Calculated properties

* KNi2Cu2Sn2 [R-3m]: r²SCAN ρ_calc 6.19 g cm⁻³, energy relative to competing phases 115 meV/atom, cohesive energy 3.56 eV/atom, total density of states (TDOS) at EF 0.57 per eV per atom
* La2O2(CN2) [Fmmm]: r²SCAN E_form -2.25 eV/atom
* ⅓ As + ⅓ Br + ⅓ H on Ge(111) at +0.5% strain: VASP (PBE) grafting energy -0.270 eV per site
* C: diamond with 3 C removed, in charge state −1, structure 2f18ed: our DFT code (PBEsol) energy referenced to the starting point -1.66 eV
* (001) Y2Sc2Ru3H2 surface [I4/mmm]: r²SCAN γ_surf 0.62 J/m^2
* Rh2In2Sn [P-3m1], (0001) surface: r²SCAN ΔE_C* (functional used in this run) 4.24 eV, CH3 adsorption energy with the functional used in this calculation 0.86 eV, E_ads(C) − E_ads(CH3) (functional of the try) 3.38 eV
* scandium vanadate [Cmcm]: r²SCAN E_form -3.12 eV/atom
* ScCuSn [P6_3mc]: r²SCAN ρ_calc 6.59 g cm⁻³, energy relative to competing phases 18 meV/atom, cohesive energy 4.30 eV/atom, total density of states (TDOS) at EF 0.15 per eV per atom
* Ba2H3(BH4) [P3m1]: r²SCAN cell volume per atom 13.1 Å^3/atom
* PaAl4 [Cmmm]: r²SCAN cell volume per atom 19.0 Å^3/atom
* NbRh3 [Pm-3m]: r2SCAN+rVV10 ρ_calc 11.64 g cm⁻³, energy relative to competing phases 7 meV/atom, cohesive energy 6.64 eV/atom, total density of states (TDOS) at EF 0.49 per eV per atom
* Cu2O (dopant: Li, doping density: 10^18/cm³, growth: 750 °C at anion share 0.8): VASP (PBEsol with hybrid band edges) acceptor ionization energy 0.145 eV, log10 of the compensating charge density in cm⁻³ 18.73, common logarithm of the solubility per cubic centimeter 20.71, supersaturation of the dopant -0.550 eV